monoclinic ZrO2 in P21/c, Ge on Zr's site next to Hf on Zr's site, charge -2 | r2SCAN meta-GGA | Q_Zr (Bader, single atom at r = 4.4 Å from the defect centre): 2.66 e | Q_O (Bader, single atom at r = 5.9 Å from the defect centre): -1.30 e
α-Al2O3 in R-3c, Si on Al's site next to Zr on Al's site, charge -2, atom: Zr with 6 O at 1.99 to 2.25 Å, part of the defect | r2SCAN meta-GGA | net Bader charge on Zr in the ground state: 2.38 e